Calculated properties

[r2SCAN meta-GGA] Fe2CoAl (space group Pmmm): width of the energy range where the principal components of Re ε differ in sign = 0.00 eV, mean ε2 over 800–2500 nm (interband only, no Drude term) = 32